First-principles data

Formula, Symmetry, System, Method, Remark, Result
hexagonal La2PdAgGe2, "P-6m2, hexagonal", -, MACE-MPA-0 (machine-learned potential), -, elastic constant C44 25.16 GPa; Poisson's ratio (Hill average) 0.324; longitudinal speed of sound in a polycrystal 3.691 km/s; transverse speed of sound in a polycrystal 1.885 km/s; elastic Debye temperature 217.5 K
orthorhombic TaMoPt2Al4, "Pmmm, orthorhombic", -, PET-OMAD-S (machine-learned potential), -, bulk modulus 178 GPa
orthorhombic SrO3, "Aea2, orthorhombic", -, WC, without LO-TO splitting, highest zone-center phonon frequency 890 cm⁻¹
tetragonal CdSnSb2, "I-42d, tetragonal", -2.4% biaxial strain in the (100) plane, HSE06 hybrid DFT, -, volume 33.9 Å³ per atom